rhenium molybdenum tungsten oxide ReMoWO9 [P3m1] by MACE-MPA-0 (machine-learned potential) → Debye temperature derived from elastic moduli 496.1 K
In5AlN2Sb4 [Pm] by PET-OMAD-S (machine-learned potential) → Debye temperature derived from elastic moduli 209.3 K
indium gallium aluminum arsenide In2GaAlAs4 [Pmm2] by r²SCAN+D4 → Debye temperature derived from elastic moduli 301.3 K
palladium ruthenium platinum silicide Pd3RuPt2Si3 [Amm2] by MACE-MPA-0 (machine-learned potential) → Debye temperature derived from elastic moduli 306.6 K
gallium aluminum antimonide Ga3AlSb4 [Cm] by PBE → Debye temperature derived from elastic moduli 253.1 K
cadmium bismuth oxide CdBi2O6 [Pmn21] by MACE-MPA-0+D3(BJ) (machine-learned potential) → Debye temperature derived from elastic moduli 330.2 K
Ga5PAs2Sb2 [Imm2] by PET-MAD-S 1.6 (machine-learned potential) → Debye temperature derived from elastic moduli 305.6 K
intermetallic FeRu [P4/mmm] by PBE → Debye temperature derived from elastic moduli 569.9 K